Computed values

According to isotropic Eliashberg theory in r2SCAN, Ti8C4N in R-3m has a superconducting temperature by isotropic Eliashberg theory of 0.0 K. According to DFT (r2SCAN), Ca3LaSi8 in P-4m2 has a calculated band gap of 0.00 eV. According to DFT (r2SCAN), CdGaON in Pca2_1 has a bulk modulus of 148 GPa. According to strained cells' stresses (r2SCAN+rVV10), Cd2ZnTe2Se in Cmc2_1 has a longitudinal modulus, as AMSET was given it of 72 GPa.